Calculated properties

MnSnSb2O8 (space group No. 65) / DFT-PBEsol (remark: not the ground state) / DOS within ~0.4 eV of E_F: 0.183 states/eV per atom / spin polarization near E_F: 64.76 % / VRH shear modulus G: 69.07 GPa / aggregate Young's modulus Y (VRH): 182.6 GPa / highest spin moment of any atom: 3.898 μB / Poisson's ratio from the Hill-averaged bulk and shear moduli: 0.322
LiNbSO (space group No. 12) / DFT-HSE06 (remark: doubtful: it includes the strain energy of another functional's geometry) / heat of formation: -1.83 eV per atom
RhCo5Ni2(100) surface (space group No. 59), 4.0 Å slab / DFT-r2SCAN (remark: doubtful: it includes the strain energy of another functional's geometry) / γ_surf: 2.15 J/m^2
Au3Cu8 (space group No. 12) / DFT-r2SCAN / heat of formation: -0.04 eV per atom
hexagonal gallium telluride, tin substitutional on tellurium (Sn(Te)), substituted fraction x = 1/16 / HSE06+D3(BJ) / substitution energy: 2.14 eV
Sr2Ca2SbBiO (space group I4mm), (100) surface, 9.5 Å film / DFT-HSE06 (remark: doubtful: it includes the strain energy of another functional's geometry) / γ_surf: 0.87 J/m^2
Zr2NbSi2 (space group No. 127), neutral hydrogen in an interstitial position (H(i)), 30-site supercell / DFT-HSE06 / DOS within ~0.4 eV of E_F: 0.317 states/eV per atom
RhSn2 (space group No. 140), zirconium substitutional on rhodium (Zr(Rh)), substituted fraction x = 1/8 / DFT-r2SCAN (remark: doubtful) / substitution energy: 0.68 eV
PdAu2 (space group No. 166) / DFT-HSE06 / calculated E_g: 0.00 eV
Cu8P (space group I4/mmm), (100) surface, 7.6 Å film / SCAN+rVV10 / DOS within ~0.2 eV of E_F: 0.232 states/eV per atom
HfPd14Ag (space group No. 123) / AM05 / DOS within ~0.4 eV of E_F: 1.159 states/eV per atom
hexagonal YH3O3(0001) surface, 5.2 Å slab / vdW-DF3-opt1 (remark: doubtful: it includes the strain energy of another functional's geometry) / γ_surf: 0.95 J/m^2
Zr2MoGe2 (space group No. 127) / DFT-PBEsol / DOS within ~0.4 eV of E_F: 0.388 states/eV per atom
CaLaSe2 (space group I41/amd), (001) surface, 14.8 Å film / r2SCAN+SOC (remark: doubtful: the k-mesh, or the interpolation on it, may be too coarse) / DOS within ~0.2 eV of E_F: 0.348 states/eV per atom
La2BiTe(11-20) surface (space group No. 166), 6.9 Å slab / DFT-r2SCAN / DOS within ~0.2 eV of E_F: 0.457 states/eV per atom
InCoSb (space group No. 216), nickel substitutional on cobalt (Ni(Co)), substituted fraction x = 1/8 / AM05 (remark: doubtful: it includes the strain energy of another functional's geometry) / substitution energy: -0.51 eV
NbMoCo4 (space group No. 164) / DFT-HSE06 (remark: doubtful) / highest spin moment of any atom: 2.090 μB
niobium diboride (space group No. 164), tungsten substitutional on niobium (W(Nb)), substituted fraction x = 1/18 / DFT-PBEsol / DOS within ~0.4 eV of E_F: 0.347 states/eV per atom
ScTeI (space group No. 156), two-dimensional crystal, 4 monolayers / r2SCAN+D3(BJ) (remark: doubtful) / electron affinity: 3.61 eV
CuAl7 (space group P1), neutral Cu vacancy, 32-atom cell, Cu-rich / SevenNet-0 (machine-learned potential) / formation energy: 0.57 eV
MgGa2SiN4 (space group No. 121) / DFT-HSE06 (remark: doubtful: it includes the strain energy of another functional's geometry) / heat of formation: -0.88 eV per atom
YSc8(110) surface (space group No. 139), 20.7 Å slab / DFT-r2SCAN / mean nearest-neighbor separation: 3.212 Å / extent of the slab's atomic coordinates along the surface normal: 18.51 Å / min. internuclear distance: 3.136 Å
NbVO5(100) surface (space group No. 129), 16.9 Å slab / DFT-HSE06 / γ_surf: 0.64 J/m^2
HfAuAg(100) surface (space group No. 129), 5.1 Å slab / TM / vacuum work function: 4.00 eV